Computed values

DFT-PBEsol run on MnCo3 (R-3m, No. 166), (0001) facet, d_slab = 9.9 Å (remark: doubtful: the cells may be in different spin or electronic states, so their differences needn't come from the stated change) finished: largest spin moment on one atom = 2.403 μB
HSE12s run on Y6Si2AsTe3 (P-1, No. 2), neutral Y vacancy defect (next to 3 Si and 3 Te), cell size N_atoms = 36 finished: density of states within about 0.4 eV of the Fermi level = 0.196 states/eV per atom
optPBE-vdW run on HfV6Sn6 (P6/mmm, No. 191), (10-11) facet, d_slab = 12.4 Å finished: work function = 4.50 eV
mBEEF run on Mg2IrCu3 (R-3m), neutral Mg-on-Ir antisite, 24-atom cell finished: density of states within about 0.4 eV of the Fermi level = 0.361 states/eV per atom
PET-OMAD-S (machine-learned potential) run on Ba4Se3Te (I4/mmm) finished: volume = 37.0 Å³/atom
HISS run on K3NbSe2Te2 (Fmm2, No. 42), (110) facet, d_slab = 8.1 Å finished: calculated smallest direct gap = 2.571 eV
DFT (LDA) run on Mn3V2PtC2 (Cm, No. 8) finished: magnetic moment = 0.41 μB/atom
DFT-HSE06 run on Mn3Fe3Ni (R3m, No. 160), Ru substituting for Fe (next to 6 Fe, 5 Mn and 3 Ni), site fraction 1/12 (remark: doubtful: the result may owe much to the strain of another method's geometry) finished: density of states within about 0.4 eV of the Fermi level = 0.333 states/eV per atom, spin polarisation near the Fermi level = -12.89 %, net spin moment of the cell = 72.65 μB, largest spin moment on one atom = 3.679 μB